Calculated properties

compound, symmetry, system, functional, cell volume per atom [Å^3/atom]
HfScAu8Zn2, "P-1, No. 2", external pressure of 3 GPa, DFT (r2SCAN), 17.1